## La2FeAlO6 in C2/m
PBE results
maximum atom-resolved spin moment: 3.804 μB

## ZrTi3O8 in P-4m2, +1.2% biaxial strain in the (001) plane
PBE results
strain energy per atom: 2.714 meV/atom
direction-averaged in-plane stress σip (positive for tension): 3.071 GPa

## CuO, atomically thin sheet, at the lattice parameters of SnO
MS2 results
D(E) averaged from about 0.2 eV below to about 0.2 eV above EF: 0.407 states/eV per atom

## Ti2NbVO8 in #47, ε_biax = +1% in the (100) plane
PBEsol results
net magnetization: 0.13 Bohr magnetons per atom